First-principles data

gas-phase reaction CH2F2 → CHF + HF / RPBE//PBE0-D3(BJ) (remark: not checked against measurements) / enthalpy of reaction at 298 K 313.8 kJ mol⁻¹
the gas-phase reaction GaH2(NiPr2) → GaH3 + iPrN=CMe2 / PBE0-D3(BJ) (remark: not checked against measurements) / enthalpy of reaction at 298 K 122.0 kJ mol⁻¹ / ΔS(298 K, 1 bar) for the reaction 173 J/(mol K)
gas-phase reaction Zr(N(CH3)2)4 → Zr(N(CH3)2)3(CH3N) + CH3 / ωB97M-V//PBE0-D3(BJ) (remark: not checked against measurements) / enthalpy of reaction at 298 K 346.8 kJ mol⁻¹
the gas-phase reaction Pt(CH3)2(cod) → Pt(cod) + C2H6, cod: 1,5-cyclooctadiene / PBE0-D3(BJ) (remark: not checked against measurements) / enthalpy of reaction at 298 K 180.0 kJ mol⁻¹ / reaction entropy change, ΔS$_{r}$, at 298 K and 1 bar 164 J/(mol K)